DFT results

rev-vdW-DF2 predicts that trigonal TiPtS4 (P-3m1) has a N(E) within ~0.4 eV of EF of 0.227 states/eV per atom.

GGA-PBE gives orthorhombic Ag3Pb3AuSb (Pmm2) a N(E) within ~0.4 eV of EF of 0.353 states/eV per atom.

r²SCAN predicts that a neutral Rb interstitial (Rb_i) in K2PtCl6-type Rb2WCl6 (simulation box of 36 atoms) (remark: doubtful: the average over energy may be far from the value at the Fermi level itself, and can even change the other way) has a N(E) within ~0.4 eV of EF of 0.799 states/eV per atom.

r²SCAN predicts that Ta substituting for W in NbW2CN2 (P-6m2) (under -2.4% of biaxial strain in the (0001) plane (on the ordered crystal's own axes), 1 in 8) has a N(E) within ~0.4 eV of EF of 0.205 states/eV per atom.

rSCAN predicts that a neutral Ti antisite on the Ta site (TiTa) in orthorhombic TiTaAl6 (Cmmm) (simulation box of 32 atoms) has a N(E) within ~0.4 eV of EF of 0.330 states/eV per atom.

WC gives a neutral missing Hf atom (VHf) in cubic Hf3InN4 (Pm-3m) (simulation box of 32 atoms) a N(E) within ~0.4 eV of EF of 0.188 states/eV per atom.

r²SCAN predicts that orthorhombic LaTiGe2 (Cmcm) has a N(E) within ~0.4 eV of EF of 0.608 states/eV per atom.

GGA-PBEsol gives Li substituting for Cu in RhCuAl4 (I422) (1 in 4) a N(E) within ~0.4 eV of EF of 0.409 states/eV per atom.

GGA-PBEsol predicts that Mg on the Mn site (MgMn) in Cu2Sb-type MnAlGe (P4/nmm) (doped with 12.5% magnesium) has a N(E) within ~0.4 eV of EF of 0.479 states/eV per atom, a spin polarization near EF of -24.58 %, a total spin magnetic moment of the cell of 13.21 μ_B and a largest on-site spin moment of 2.039 μ_B.

revPBE predicts that orthorhombic GaAl (Aem2) has a N(E) within ~0.4 eV of EF of 0.210 states/eV per atom.

GGA-PBEsol predicts that tetragonal Mg3Ag13 (P4mm) (remark: doubtful) has a N(E) within ~0.4 eV of EF of 0.240 states/eV per atom.

GGA-PBEsol predicts that HfTa3Se7O (Pmm2) has a N(E) within ~0.4 eV of EF of 0.430 states/eV per atom.

GGA-PBE gives neutral interstitial B (B_i) in rhombohedral Sb (R-3m) (simulation box of 32 atoms) a N(E) within ~0.4 eV of EF of 0.334 states/eV per atom.

SCAN predicts that NbTaTi2Si4 (Pmmm) has a N(E) within ~0.4 eV of EF of 0.451 states/eV per atom.

WC predicts that a neutral Si-on-Ni antisite (site 3 of 3) in VCo4Ni3Si4 (Pm) (24-atom cell) has a N(E) within ~0.4 eV of EF of 0.752 states/eV per atom.

WC predicts that body-centered cubic Au has a N(E) within ~0.4 eV of EF of 0.288 states/eV per atom.